transition-state theory on rev-vdW-DF2//r²SCAN+rVV10 predicts that the reaction O-H* + Ru(tmm)(CO)3 → O-Ru(CO)3(tmm·H)* (Ru(tmm)(CO)3 = tricarbonyl(trimethylenemethane)ruthenium) at a full inhibitor layer of 1,3-dimethylimidazol-2-ylidene (bound by IMe + H* → C5H9N2*; 0.7 per nm²) on a-SiO2 with an OH site density of 4.1 sites/nm² (surface cell area 1.45 nm², p = 10 Pa) (remark: not checked against measurements; one patch of a glass that a learned potential made; the product can fall back, so it assumes a further step that takes 1 s; the slab has a lower form; with estimated vibrations) has a base-10 logarithm of the per-site net rate in s⁻¹ at 150 °C, assuming no competing reactions of -11.6, a base-10 logarithm of the per-site net rate in s⁻¹ at 250 °C, assuming no competing reactions of -12.1 and a base-10 logarithm of the per-site net rate in s⁻¹ at 350 °C, assuming no competing reactions of -12.5.
transition-state theory on HSE06-D3(BJ)//r²SCAN+rVV10 gives the reaction BuNH2 → C4H11N* (in which the surface's N-Si bond parts; BuNH2 = butylamine) on non-crystalline Si3N4 with 4.3 surface NH2 and 4.3 surface NH per square nanometer (surface cell area 1.16 nm², p = 10 Pa) (remark: r2SCAN+rVV10 missed its lab check on sticking probabilities; its edge-sharing tetrahedra may be unusually reactive; one patch of a glass that a learned potential made; other bonds change too; the product can fall back, so it assumes a further step that takes 1 s; the slab has a lower form) a base-10 logarithm of the per-site net rate in s⁻¹ at 150 °C, assuming no competing reactions of -3.5, a base-10 logarithm of the per-site net rate in s⁻¹ at 250 °C, assuming no competing reactions of -3.1, a base-10 logarithm of the per-site net rate in s⁻¹ at 350 °C, assuming no competing reactions of -4.0 and a base-10 logarithm of the per-site net rate in s⁻¹ at 450 °C, assuming no competing reactions of -5.4.